ZrP2O6Cl2 [P-3m1, no. 164] by LDA (remark: doubtful) → electron band mass 1.18 m_0
CuCrCl3Br [P1] by PBEsol (remark: not the ground state) → formation energy from the elements -0.7 eV atom⁻¹
K2SeCl2Br4 [I4/m] by r2SCAN → volume 30 Å3/atom
Ga6P3AsSb2 [P3m1, no. 156] by r2SCAN → K_0 68 GPa
HgCd3S4 [R3m], on the lattice of HgZn3S4 by AM05 → theoretical lowest direct bandgap 1.102 eV
SrAg6As2 [P4/mmm, no. 123] by PET-MAD-S 1.6 (machine-learned potential) → formation energy from the elements -0.3 eV atom⁻¹
LaAlWO6 [P312, no. 149] by DD-RSH-CAM → theoretical lowest direct bandgap 5.738 eV
C2HgN2 [I-42d, no. 122], +1.5% shear, axes [110] and [001] by r2SCAN+D3(BJ) → electron band mass 1.24 m_0
pyrochlore Pb2Ta2O7 [Fd-3m, no. 227] by DD-RSH-CAM → theoretical band gap 2.7 eV
C6H17BiN2O5 [P-1, no. 2] by rVV10 (remark: doubtful) → direction-averaged hole mass m_h (harmonic mean) 6.537 m_0
EuMg5 [P6/mmm] by HSE06 → formation energy from the elements -0.1 eV atom⁻¹
TiIr2Ga [I4/mmm], -2% uniaxial strain along [001] by MS1 → theoretical band gap 0.0 eV
RuPt4NiSi4 [Amm2, no. 38], ε_[100] = +1%, uniaxial by r2SCAN → average DOS within approximately ±0.2 eV of the Fermi level 0.461 states/eV per atom, strain-induced change in total energy 0.938 meV per atom, uniaxial stress (tension positive) 1.985 GPa
CsRuO3 [R-3m] by SCAN → average DOS within approximately ±0.2 eV of the Fermi level 0.473 states/eV per atom
Fe14CoGa [Cmmm, no. 65] by PET-OMat-S (machine-learned potential) → arithmetic mean of the Voigt and Reuss shear moduli 74.94 GPa, E_VRH 191.2 GPa, Poisson's ratio ν_H in the Hill approximation 0.276, longitudinal sound speed in the polycrystalline material 5.457 km s⁻¹, transverse wave speed c_T in a polycrystalline solid 3.036 km s⁻¹, Θ_D (elastic) 444.4 K
ZnCdVN3 [Cm, no. 8] by HSE06 → theoretical band gap 2.3 eV